Ba₂Rh₅Ge₄ (Fmmm, orthorhombic) by r2SCAN -> C11 206 GPa, C12 55.3 GPa, C13 94.7 GPa, C22 130 GPa, C23 85.9 GPa, C33 178 GPa
Eu2Pd2In (C2/c) by r2SCAN -> C46 2.1 GPa
La₃RhIn₅ (P6̄2m, hexagonal) by r2SCAN -> C11 102 GPa, C12 42.4 GPa, C13 44.4 GPa, C33 107 GPa, C44 50.1 GPa
Pt₂AuGe₄ (C2/m, monoclinic) by r2SCAN (remark: elastically unstable) -> C46 -0.4 GPa
Y₂TiRh₄P₃ (P4̄m2, tetragonal) by r2SCAN -> C11 227 GPa, C12 154 GPa, C13 130 GPa, C33 255 GPa, C44 52.7 GPa, C66 106 GPa
Bi₂AlSe₂BrCl₄ (P1̄, triclinic) by r2SCAN+rVV10 -> C44 11.1 GPa, C55 8.8 GPa, C66 17.4 GPa, C14 -1.7 GPa, C15 -0.4 GPa, C16 7.6 GPa
CsLa₂AgS₄ (Cmcm, orthorhombic) by r2SCAN+rVV10 -> C44 18.7 GPa, C55 24.5 GPa, C66 34.6 GPa
Ba₂Co(OH)₆ (P2₁/c, monoclinic) by r2SCAN+U -> C11 62.2 GPa, C12 36.3 GPa, C13 39.2 GPa, C22 53.4 GPa, C23 32.2 GPa, C33 76.4 GPa
Sc₂Co₂Ga₃ (C2/m, monoclinic) by r2SCAN -> C11 160 GPa, C12 84.9 GPa, C13 74.9 GPa, C22 187 GPa, C23 89.1 GPa, C33 178 GPa
Y₂Ni₂Zn₃ (C2/m, monoclinic) by r2SCAN -> C44 72.4 GPa, C55 44.0 GPa, C66 32.5 GPa, C15 5.2 GPa, C25 -2.0 GPa, C35 12.0 GPa
trititanium pentaoxide (P2/c, monoclinic) by r2SCAN+U -> C11 306 GPa, C12 123 GPa, C13 143 GPa, C22 306 GPa, C23 137 GPa, C33 330 GPa
TiNb3Al2C2 (P3m1) by r2SCAN -> C11 330 GPa, C12 100 GPa, C13 105 GPa, C33 308 GPa, C44 139 GPa, C14 4.5 GPa